Computed values

When Ba2LaInTe4 [P2/m, No. 10] is calculated with r2SCAN+rVV10, the hole mass (at 4° from the normal to the ab plane) is 0.31 m_e, the hole mass (along b) is 0.37 m_e and the hole mass (at 4° from a) is 0.90 m_e. When Ag2Cu2Cl7 [P-1, No. 2] is calculated with r2SCAN+U+rVV10, the energy above hull is 102 meV/atom and the density is 3.69 g/cm³. We ran r2SCAN+rVV10 on Ba2InGaN [P21/m, No. 11] and found that its field gradient Vzz (In) is -17.3 ×10²¹ V/m², its field gradient's asymmetry (In) is 0.33, its quadrupole coupling size (In) is 323 MHz, its highest NQR line (In) is 53.4 MHz, its field gradient Vzz (Ga) is -14.4 ×10²¹ V/m² and its field gradient's asymmetry (Ga) is 0.49. We ran r2SCAN meta-GGA on NdCu9Al2 [I41/amd, No. 141] and found that its mean Bader charge (Nd) is 1.62 e, its mean Bader charge (Cu) is -0.53 e and its mean Bader charge (Al) is 1.57 e. When La5Au3Al17 [I4mm, No. 107] is calculated with r2SCAN meta-GGA, the reflectance (450 nm) is 59 %, the reflectance (550 nm) is 58 %, the reflectance (633 nm) is 60 % and the reflectance (650 nm) is 60 %. We ran r2SCAN meta-GGA on Dy2OS2 [P21/c, No. 14] and found that its electron effective mass is 2.30 electron masses. When Sc5Ru4Ge [P4/mmm, No. 123] is calculated with r2SCAN meta-GGA, the states at the Fermi level is 0.51 per eV per atom. When CaCo6Ga6 [Immm] is calculated with r2SCAN meta-GGA, the mean Bader basin volume (Ca) is 12.1 Å³, the mean Bader basin volume (Co) is 13.0 Å³ and the mean Bader basin volume (Ga) is 15.0 Å³. We ran r2SCAN+U on KLiWF6 [C2/c] and found that its effective density of valence states at 300 K is 9.8e+20 per cm³ and its distance to the next valence band of its spin is 0.00 eV. We ran r2SCAN meta-GGA on Sr2Rh4ZnSb3 [P-4m2, No. 115] and found that its volume is 21.2 Å³ per atom. When C10H8ClN3O4 [P-1, No. 2] is calculated with r2SCAN+rVV10, the hole mass (at 10° from the normal to the ac plane) is 1.7 m_e and the hole mass (at 5° from a) is 6.8 m_e. We ran r2SCAN meta-GGA on CoPt2Zn [Cmmm, No. 65] and found that its plasma frequency is 5.05 eV, its rms Fermi velocity is 5.66 ×10⁵ m/s, its resistivity times mean free path is 11.5 ×10⁻¹⁶ Ω m², its lowest plasma frequency is 3.81 eV, its highest plasma frequency is 6.15 eV and its resistivity times mean free path along best axis is 7.22 ×10⁻¹⁶ Ω m².